According to r2SCAN+rVV10, Mg2 N2 Ta1 (space group P-3m1, trigonal) has an enthalpy of formation of -0.96 eV per atom.
At the DFT-PBEsol level, Au6 Ga6 Mg4 Rh1 (space group Im-3m, cubic) shows a shear modulus μ of 55 GPa and an elastic modulus (E) of 142 GPa.
According to r2SCAN+U, FeGeO3 (space group Pmma) has a maximum local moment m_max of 3.43 μ_B, a spontaneous magnetization of 0.00 T and an E(lowest non-FM order) − E(FM) of -5 meV per magnetic atom.
According to r2SCAN+rVV10, Sn1 Te2 Ti5 (space group I4/mcm, tetragonal) (remark: the magnetic order is undecided) has a magnetic moment of 0.00 μB/atom.
According to DFT (r2SCAN), Ge4 S6 Sn1 (space group F-43m, cubic) has a ρ_calc of 2.97 g/cm³ and a cohesive energy (E_coh) of 3.61 eV per atom.
According to DFT (r2SCAN), Li8 N8 Ta1 Ti3 (space group P-3m1, trigonal) has a magnetic moment of 0.00 μB/atom.
At the PBE0 level, kyanite (Al₂SiO₅) shows a calculated Eg (direct) of 8.59 eV, a ρ_calc of 3.67 g/cm³ and a ΔE vs. competing phases of 12 meV atom⁻¹. In the lab, it shows a band gap of 9.4 eV (kyanite, 300 K, normal-incidence specular reflectance) and a density of 3.68 g/cm³ (kyanite, 298 K).
At the Boltzmann equation in PBEsol level, Mg3N2 (space group R-3c) (temperature: 300) shows an average lattice thermal conductivity at 300 K from the Boltzmann transport equation (PBEsol) of 14.49 W m-1 K-1, a PBEsol Boltzmann-transport lattice thermal conductivity κl along the lowest-κ direction at 300 K of 13.97 W m-1 K-1, a κL,max/κL,min at 300 K from the PBEsol phonon BTE of 1.11, a mean frequency-normalised phonon broadening at 300 K from Boltzmann transport with the PBEsol functional of 1.10 % and an interband tunnelling share of κ_lat at 300 K (Boltzmann equation, PBEsol functional) of 2.72 %.
According to DFT (r2SCAN), Au1 Cu2 Se4 V1 (space group P-42c, tetragonal) has a ρ_calc of 6.13 g/cm³, a ΔE vs. competing phases of 34 meV atom⁻¹ and a cohesive energy (E_coh) of 3.73 eV per atom.
At the hybrid DFT (HSE06) level, Ba1 Ni1 O2 (space group Cmcm, orthorhombic) shows a frequency of the highest optical mode at Γ calculated with the HSE06 hybrid functional, neglecting LO–TO splitting of 610 1/cm.
At the r2SCAN+U level, Nb3 O20 V5 (space group P4, tetragonal) shows a magnetic moment of 0.00 μB/atom.
At the the Bethe-Salpeter equation (on r2SCAN's bands) level, Ca2Ge3F15 (space group P1) (gap: G0W0) shows an Eb^BSE (lowest singlet exciton) of 1.869 eV, a total oscillator strength per unit volume of the lowest-energy bright exciton of 0.92 per nm³, an oscillator strength f of the lowest-energy bright exciton, maximized over light polarization of 2.7 per nm³ and a singlet–triplet energy gap ΔEST of 1510.5 meV.
At the DFT (r2SCAN) level, B1 Zr1 (space group R-3m, rhombohedral) shows a K0 of 157 GPa.
According to Boltzmann equation in r2SCAN+rVV10, ZnSb2 (space group P41212) (temperature: 300) has a r2SCAN BTE lattice thermal conductivity at 300 K, averaged over x, y and z of 6.29 W m-1 K-1, a lattice thermal conductivity along the least conductive direction at 300 K (BTE, r2SCAN) of 5.07 W m-1 K-1, a κph anisotropy ratio (max/min, 300 K, r2SCAN-BTE) of 1.36, a mean fractional phonon linewidth at T = 300 K from r²SCAN Boltzmann transport calculations of 0.86 % and a Wigner coherence term as a fraction of the total lattice thermal conductivity at 300 K (r2SCAN, Boltzmann transport) of 1.64 %.
According to DFT (r2SCAN), Li2 Na5 Te2 (space group P4/nmm, tetragonal) has a volume of 29.9 Å3/atom.
According to DFT (r2SCAN), the (110) surface of Ru2VSi (space group P4/mmm) has a surface energy of 2.13 J m⁻².